| crystal | symmetry | case | theory | remark | result | experiment |
|---|---|---|---|---|---|---|
| Ruddlesden–Popper Sr₃Ti₂O₇ | I4/mmm, tetragonal | uniaxially strained by -2.4% along [110] | LAK | - | hole mass (harmonic mean over directions) 1.463 m_e | - |
| HfNb2CN2 | Imm2 | +2.4% uniaxial strain along [010] | DFT-PBEsol | - | density of states within about 0.2 eV of the Fermi level 0.335 states/eV per atom; energy relative to the unstrained cell 11.36 meV/atom; uniaxial stress, positive in tension 13.64 GPa | - |
| rock salt MnTe | Fm-3m, cubic | - | DFT-PBE | not the ground state | elastic Debye temperature 246.5 K | MnTe (hexagonal, P63/mmc): Debye temperature = 160 K |
| H₂Mg₂SiO₅ | Imm2, orthorhombic | biaxially strained by -1% in the (001) plane | DFT-r2SCAN | - | mean electron mass 0.47 m_e | - |